Simulation summary

With r2SCAN, we obtain for TiCo₄Ge₃ (space group I4/mmm) a compression modulus of 184 GPa.
With MACE-MPA-0 (machine-learned potential), we obtain for Ca₅TaSb₃O₁₅ (space group P3m1) an average volume per atom of 13.2 Å³ per atom.
With PBEsol+D3, we obtain for mercury selenide (space group Pnma) a calculated smallest direct gap of 1.383 eV. In the lab, HgSe (F-43m) shows a band gap of 0.0 eV (zero-gap material).
With r2SCAN, we obtain for Cd₂HgS₂Te (space group Imm2) (remark: doubtful) a hole effective mass mh* harmonically averaged over directions of 0.189 m₀.
Calculations on ErCoC (space group P4₂/mmc) (-0.8% uniaxial strain along [100]) with PBEsol yield a magnetic moment of 1.05 μB/atom.
Calculations on Ba₂OHI (space group P1̄) (P-1 order with 57% unlike pairs) with PBEsol+D3(BJ) yield a me* of 1.53 m₀.
Calculations on ZrTiV₃Ni (space group R3m) (on the lattice of ZrTiV3Ir) with HSE03 yield a calculated band gap Eg of 0.00 eV.
Calculations on Rb₂MgMnF₆ (space group Fm3̄m) (spins ferromagnetic) with r2SCAN-L yield a magnetic moment of 0.50 μB/atom.